Calculated properties

Y3O4Br in Cmcm, No. 63, (110) slab
functional: DFT-r2SCAN
E_vac − E_VBM: 6.16 eV

Sr2SeS in R-3m, No. 166, (10-14) slab
functional: DFT-r2SCAN
E_vac − E_VBM: 4.69 eV

ZnTiNb2O8 (zinc titanium niobium oxide) in C2/c, No. 15, (010) slab
functional: DFT-r2SCAN
E_vac − E_VBM: 7.54 eV

Ra2Sc2O5 (radium scandium oxide) in Pbam, No. 55, (010) slab
functional: DFT-r2SCAN
E_vac − E_VBM: 4.10 eV

magnesium orthogermanate (Mg2GeO4) in Fd-3m, No. 227, (100) slab
functional: DFT-r2SCAN
E_vac − E_VBM: 7.69 eV

Cs3GeSe3 in C2/c, (111) surface
functional: r2SCAN+rVV10
E_vac − E_VBM: 2.91 eV

Hg2TeS in P3m1, No. 156, (11-20) slab
functional: r2SCAN+rVV10
E_vac − E_VBM: 5.17 eV

Lu2MgSe4 in Fd-3m, (100) surface
functional: r2SCAN+rVV10
E_vac − E_VBM: 5.81 eV

ScSF in Cmcm, No. 63, (010) slab
functional: DFT-r2SCAN
E_vac − E_VBM: 6.10 eV

Ba3Si2As4 in C2/c, (001) surface
functional: DFT-r2SCAN
E_vac − E_VBM: 3.88 eV

Y2CS in P6_3/mmc, No. 194, (10-10) slab
functional: DFT-r2SCAN
E_vac − E_VBM: 4.12 eV

HoHCl2 in P6_3/mmc, No. 194, (0001) slab
functional: r2SCAN+rVV10
remark: 4f levels left out
E_vac − E_VBM: 7.54 eV